Calculated properties

[PBEsol on HSE06 geometries] monoclinic hafnium oxide, In_Hf-N_O complex, charge +1, spin 1/2, on the O site with 3 Hf at a mean 2.08 Å, about C1 symmetry, nucleus: Hf with 7 O at 2.03 to 2.24 Å, 3.08 Å from the atom with the most spin (remark: the isotropic part lacks core polarization): Hf-177 isotropic HFCC = 27.8 MHz, dipolar ¹⁷⁷Hf hyperfine coupling constant T (A∥ = a_iso + 2T) = 3.08 MHz
[r2SCAN on HSE06 geometries] hafnon (hafnium silicate), Al_Si-Y_Hf complex, charge -1, spin 1/2, about Cs symmetry, nucleus: Hf with 8 O at 2.11 to 2.27 Å, 4.27 Å from the atom with the most spin (remark: the isotropic part lacks core polarization): Hf-177 isotropic HFCC = -1.62 MHz, dipolar ¹⁷⁷Hf hyperfine coupling constant T (A∥ = a_iso + 2T) = 0.17 MHz
[HSE06] HfZrO4 (HZO) (space group Pc), Al_Zr-Al_Zr complex, polar orthorhombic phase, Hf and Zr in alternate (001) planes, charge -1, spin 1/2, about C1 symmetry, nucleus: Hf with 7 O at 2.06 to 2.33 Å, 3.48 Å from the atom with the most spin (remark: this charge is never the stable one; the isotropic part lacks core polarization): Hf-177 isotropic HFCC = -4.75 MHz, dipolar ¹⁷⁷Hf hyperfine coupling constant T (A∥ = a_iso + 2T) = 0.28 MHz